DFT results

| Crystal | Space group | System | Method | Remark | Result |
|---|---|---|---|---|---|
| B₄Ir₄Tb | P4₂/n | (100) facet, top layer Tb, then Ir and, on the other side, top layer Ir, then IrB | r2SCAN | - | avg. surface energy γ_s 1.90 J/m2; mean direction-averaged surface stress (tensile positive) -2.1 N/m |
| RhSbSe₄ | C2/m | - | r2SCAN+rVV10 | - | energy cost of exfoliation per unit area (ΔE_exf) 20.4 meV/Å^2; exfoliation energy 82 meV/atom; ionization potential (IP) of the isolated layer 5.85 eV |
| BaAl2Te4 | P4/nbm | interstitial Te | r2SCAN+rVV10 with HSE06 band edges | - | emission FWHM at 300 K for hole capture in charge state +1 0.38 eV |
| HgP2 | Pna21 | S on P's site, site 4a at 0.01 0.73 0.15 | r2SCAN with HSE06 band edges | - | charge-state transition level (+1/-1) referenced to the VBM 1.41 eV; charge-state transition level (+1/-1) under the CBM 0.51 eV |
| Al₃Cu₂ | P3̄m1 | (101̄0) facet, top layer CuAl, then CuAl | r2SCAN | - | work function 4.36 eV |
| zinc-blende gallium phosphide | F4̄3m | substitutional Si on the P site (SiP), Δμ at the growth limit of lowest defect ΔH_f | r2SCAN with HSE06 band edges | - | midgap formation energy 0.43 eV |
| Bi₂F₂OSr₂Ti₂ | I4/mmm | neutral F vacancy (VF), F-rich conditions | r2SCAN | - | E_f 6.59 eV |
| lanthanum disilicate | P1 | substitutional Zr on the La site (ZrLa), 1a (0.31, 0.0, 0.49), allowed μ_i giving the lowest defect ΔH_f | r2SCAN with HSE06 band edges | further charges may be stable | formation energy (charge +1, Fermi level at VBM) -2.92 eV; formation energy (charge 0, Fermi level at VBM) 2.04 eV |
| Bi₂O₆S | C2/c | - | r2SCAN | - | cell volume per atom 13.1 Å3/atom |
| CoPtTiZn | F4̄3m | (111) facet, top layer a half layer of Co, then Ti | r2SCAN | - | work function 3.75 eV |
| Ba₃Bi₃Sc | P2₁/c | (001) facet, top layer Ba, then Bi, from the bulk band edges | r2SCAN+rVV10 | - | ionization potential 3.11 eV |
| NaPrTe₂ | Fd3̄m | substitutional N on the Te site (NTe) | HSE06 | further charges may be stable; 4f levels left out | charge-state transition level (+1/-1) referenced to the VBM 0.08 eV; charge-state transition level (+1/-1) under the CBM 1.55 eV |
| monoclinic zirconia | - | vacancy-assisted diffusion of substitutional In on Zr sites, 5- charge state | HSE06 | The guest and the vacancy have formal charges of one sign, so they may repel, and be kept together only by the definition | migration energy along [0 0 1] 2.15 eV; energy at the top of the highest solute-atom jump 1.74 eV |
| La2CuAuAl6 | P4mm | (001) surface, ending in Cu over 2 Al | r2SCAN | - | work function 4.50 eV |
| α-calcium borohydride | Fddd | (011) facet, top layer H, then B, 3 H and Ca | r2SCAN | - | change in distance of the outermost H atoms from the slab midplane on relaxation -0.66 Å |
| Sr2MgH6 | P-3m1 | H vacancy | r2SCAN with HSE06 band edges | - | unpaired electron count at charge +1 0.00; unpaired electron count at charge 0 1; unpaired electron count at charge -1 0.00 |